Crystal	Space group	System	Method	Result
AgZn15Sn16Sb32	P-4	-	PBEsol	D_calc 5.75 g cm⁻³; energy relative to competing phases 14 meV/atom; density of states at the Fermi level 0.13 per eV per atom
(0001) Co2GaGe2 surface	P-3m1	-	the study of adsorption in HSE06 (starting from r2SCAN's structures)	E_ad of H using HSE06 -0.051 eV; adsorption energy E_ads of CO calculated with the HSE06 hybrid functional -1.24 eV; HSE06-calculated ΔE_H* − ΔE_CO* 1.19 eV
Co16Ru47Ga	Cm	-	r2SCAN	largest atomic magnetic moment 1.37 μ_B; saturation magnetization 0.00 T; spin polarization ratio at the Fermi energy (absolute value) 0.00 %
Nb2PdSn	Fm-3m	-	r2SCAN+rVV10	D_calc 9.54 g cm⁻³; E_coh 5.41 eV atom⁻¹; density of states at the Fermi level 0.882 per eV per atom
Ca3BN3	P4/mmm	-	r2SCAN, harmonic	r2SCAN frequency of the lowest optical mode at Γ (negative values denote imaginary frequencies) 109 cm^-1; highest zone-centre mode frequency from r²SCAN, neglecting LO–TO splitting 1724 cm^-1; lowest wavenumber of the cell-doubling phonons calculated with r2SCAN (negative if imaginary) 25 cm^-1; most negative vibrational frequency with the r2SCAN meta-GGA (0 if all frequencies are real) 0 cm^-1; r²SCAN maximum phonon frequency ω_max 1775 cm^-1; phonon DOS centroid (r2SCAN) 400 cm^-1
TlAgSe	Pnma	neutral Ag vacancy	r2SCAN+rVV10	M_tot(with vacancy) − M_tot(pristine) 0.00 μ_B
CaCu2Zn3	P6/mmm	-	r2SCAN	net spin moment 0.00 Bohr magnetons per atom
Co2Be	I4/mmm	-	r2SCAN	net spin moment 0.92 Bohr magnetons per atom
La16IrSi11	P-4	-	r2SCAN	D_calc 5.60 g cm⁻³; energy relative to competing phases 19 meV/atom; E_coh 5.08 eV atom⁻¹; density of states at the Fermi level 0.24 per eV per atom
La12Bi3AsO28	C2/m	-	r2SCANh	heat of formation -2.96 eV atom⁻¹
SrSiTeO6	P312	-	r2SCAN	heat of formation -2.31 eV atom⁻¹
Mn2Fe7	P-3m1	S_i defect	r2SCAN	binding energy E_b of one inserted S atom -0.64 eV; ΔV_rel(S_i) 13.9 Å³; net cell magnetic moment change ΔM for one added S atom -1.13 μ_B